Simulation summary

compound & symmetry & case & functional & remark & result \\
\hline
bare Ru(0001) & - & reaction C5H9O2* → C5H9O* + O* at a full inhibitor layer of pivalic acid (bound by tBuCOOH → C5H9O2* + ½ H2; 3.8 per nm²), 1.57 nm² cell & RPBE//r2SCAN+rVV10 & r2SCAN+rVV10 missed its lab check on layers' densities and losses; the products may lie far above their lowest places & reaction energy (to the adsorbed products) 0.78 eV \\
H2 adsorbed on Rh(111) precovered with 3.0 PF3 per nm² & - & 1.01 nm² cell & rev-vdW-DF2 & this method missed its lab check on clean surfaces; it may split as it lands & adsorption energy (negative if bound) -0.47 eV; change in adsorption energy from the clean surface (positive if weaker) 0.00 eV \\
gas-phase dissociative ionization e⁻ + SiMe(OEt) → SiMe + OEt⁺ (rearranged) + 2 e⁻ & - & - & CCSD(T)//ωB97X-D3(BJ) & not checked against measurements & thermochemical threshold energy at 0 K 11.07 eV \\
low-density a-InGaZnO$_{4}$ model with ρ = 5.53 g·cm⁻³ & - & O atom (bonded to 1 In, 1 Ga and 1 Zn; 2.78 Å from the defect) at interstitial H (charge -1; as H on metal; nearest metals Zn at 1.6 Å, Zn at 1.7 Å, Zn at 2.5 Å, Zn at 2.9 Å and Zn at 3.1 Å) & DFT (r2SCAN) & not checked against measurements; a learned potential made the glass; usually not the lowest form at this charge; includes a lasting rearrangement of the glass; without the cell's charged background, about 0.2 eV higher per unit of positive charge; with the core hole its sign may differ & initial-state O 1s binding-energy shift (relative to its element's mean in the defect-free film) -0.66 eV; initial-state O 1s binding-energy shift (relative to the same atom without the defect) -0.17 eV \\
adsorbed cyclo[CH(SiCl$_{2}$)CHCHCHCH] on the Si-terminated TaSi$_{2}$(10$\bar{1}$2) surface & - & - & rev-vdW-DF2 & - & shortest bond from adsorbate Si to surface Ta 2.66 Å; shortest bond from adsorbate Si to surface Si 2.92 Å; shortest bond from adsorbate Cl to surface Ta 2.69 Å; shortest bond from adsorbate C to surface Si 1.93 Å; shortest bond from adsorbate C to surface Ta 2.77 Å; longest Cl-Si bond length within the adsorbate 2.25 Å \\
ZnTe & F-43m & Ga on Zn's site & DD-RSH-CAM & this method missed its lab check & highest stable charge 1 e; lowest stable charge -1 e \\
interstitial H in amorphous In-Ga-Zn-O with an In:Ga:Zn atomic ratio of 1:2:1 & - & - & DD-PBE0 & a learned potential made the glass; not checked against measurements & standard deviation over sites of the lowest single-hop barrier (charge +1, the proton moves to another O) 0.31 eV \\
gaseous PH2(OMe) & - & name: methoxyphosphine & ωB97X-D3(BJ) & - & Hirshfeld charge on the P atom 0.14 e; Hirshfeld charge on each lone H on the central P -0.02 e; Hirshfeld charge on the methoxo ligand -0.11 e \\